DFT results

When the (010) surface of Sr2LuBiO6 (P21/c) (11.9 Å film) is calculated with GGA-PBEsol, the ionization energy is 5.62 eV.

We ran DFT-LDA on a sheet of 1T-NbTe2 (P-3m1) (4 layers) and found that its cleavage energy is 0.29 J/m2.

When La₅As₄Bi (I4/mmm, No. 139) is calculated with r²SCAN, the density of states within about 0.2 eV of the Fermi level is 0.058 states/eV per atom.

We ran HSE on a neutral V_Cu center in MgCuIn₄ (I4/mcm, No. 140) (24-atom supercell) and found that its density of states within about 0.4 eV of the Fermi level is 0.301 states/eV per atom.

When the (001) surface of HfB (Cmcm) (11.2 Å film) is calculated with r²SCAN, the surface energy is 2.82 J/m2.

We ran GGA-PBEsol on the (11-20) face of YAlCO (P6₃mc, No. 186) (8.6 Å slab) and found that its ionization energy is 3.51 eV.

We ran WC on a Na_Pt center (site 1 of 2) in D024 TiPt₃ (P6₃/mmc, No. 194) (8.33% Na-doped) (remark: doubtful: the average over energy may be far from the value at the Fermi level itself, and can even change the other way) and found that its density of states within about 0.4 eV of the Fermi level is 0.554 states/eV per atom.

We ran r²SCAN on In substituting for Sn in AgCuZnSnTe4 (I-4) (1 in 4) and found that its lattice constant a is 6.260 Å, its lattice constant c is 12.37 Å, its mean distance from the doped site to its 4 nearest neighbours is 2.810 Å and its change in volume per atom is -0.637 %.